HSE03 predicts that Nb<sub>5</sub>Mo<sub>4</sub>Al (P4/mmm) has a density of states within about 0.2 eV of the Fermi energy of 0.457 states/eV per atom.

hybrid DFT (HSE06) predicts that W<sub>4</sub>NiIr<sub>5</sub>Co<sub>6</sub> (Pmm2) (pair in the middle configuration) has a density of states within about 0.4 eV of the Fermi energy of 0.357 states/eV per atom, a degree of spin polarisation around E<sub>F</sub> of 28.67 % and a largest local magnetic moment (spin contribution) of 1.896 μB.